First-principles data

Crystal, Symmetry, Functional, Bulk modulus [GPa]
ordered Mg0.5Cd0.5Se, "R-3m, no. 166", PET-MAD-S 1.6 (machine-learned potential), 65
ordered In0.5Ga0.25Al0.25Sb, "P3m1, no. 156", GGA-PBE, 41
NaAsSSe, R3m, GGA-PBE, 45
Al4 N8 Sc3 Y1, "R-3m, no. 166", PET-MAD-S 1.6+D3(BJ) (machine-learned potential), 214
S2 Se3 Te1 Zn6, "P3m1, no. 156", GGA-PBEsol, 66
Fe3NiN, Pm-3m, GGA-PBEsol, 155
CsAu3Se2, P-3m1, MACE-MPA-0 (machine-learned potential), 7
V2SnGeH2, Pmm2, PET-OMat-S (machine-learned potential), 125